GGA-PBEsol predicts that Sc2IrAg (space group Fm-3m) has a computed band gap of 0.00 eV. r2SCAN meta-GGA predicts that CdCu2GeTe4 (space group I-42m) has a computed band gap of 0.15 eV. TPSSh gives Ga2BP3 (space group P3m1) ((0001)-plane biaxial strain: -2.25%) a computed lowest direct bandgap of 1.806 eV. SCAN0 predicts that Ba2SeH2 (space group I4/mmm) (at the lattice parameters of Sr2SeH2) has a computed lowest direct bandgap of 3.850 eV. PBE0 gives Ga3In2P4Sb (space group R3m) a V/N of 24.1 A^3/atom. GGA-PBEsol gives TiCu7 (space group Fm-3m) a magnetic moment per atom of 0.08 μB/atom. r2SCAN meta-GGA gives Fe4MgCaO6 (space group C2/m) (remark: doubtful: so small a gap may close between the k-points) a computed band gap of 0.09 eV. HSE06 hybrid DFT gives Ti2H (space group C2/m) a heat of formation of -0.22 eV/atom.